DFT results

When the reaction CH3C(O)2CHC(CH3)O* → acac* + O* on Mo(110) (acac: acetylacetonate) is calculated with harmonic transition-state theory on RPBE//rev-vdW-DF2, the log10(k1/s⁻¹), forward step, T = 200 °C is 12.8, the log10(k1/s⁻¹), forward step, T = 300 °C is 12.9, the log10(k1/s⁻¹), forward step, T = 400 °C is 12.9 and the log10 of the reverse reaction rate per site in s⁻¹ at unit coverages and 300 °C is -0.6.
When the reaction Ru(tmm)(CO)2* → Ru(CO)2* + tmm* on Ru(0001) precovered with 9.8 O per nm² (1.02 nm² cell, tmm: trimethylenemethane) is calculated with harmonic transition-state theory on RPBE//rev-vdW-DF2 (remark: the layer rearranges into a higher form than its reference, and a lower one may exist; the barrier may be too low, as DFT didn't follow the whole path; DFT didn't follow the whole path), the log10(k1/s⁻¹), forward step, T = 200 °C is -30.5, the log10(k1/s⁻¹), forward step, T = 300 °C is -23.1, the log10(k1/s⁻¹), forward step, T = 400 °C is -17.8 and the log10 of the reverse reaction rate per site in s⁻¹ at unit coverages and 300 °C is -25.4.
We ran harmonic transition-state theory on r2SCAN+rVV10//rev-vdW-DF2 on RhCl(PF₃)₂* → RhCl(PF₃)* + PF₃* on NH-precovered Rh(111) (3.8 NH/nm²) (supercell area of 1.57 nm²) (remark: the same calculation in rev-vdW-DF2 missed its lab check on clean surfaces' barriers; it may split as it lands; the slab's lower magnetic state isn't used; may be too fast, as any rise to the separated fragments isn't counted) and found that its log10(k1/s⁻¹), forward step, T = 200 °C is 10.8, its log10(k1/s⁻¹), forward step, T = 300 °C is 11.1 and its log10(k1/s⁻¹), forward step, T = 400 °C is 11.3.